DFT results

According to PBE+D3(BJ), Al2NP(11-20) surface [R-3m, no. 166] (9.4 Å thick film) has a N(E) within ~0.2 eV of EF of 0.138 states/eV per atom.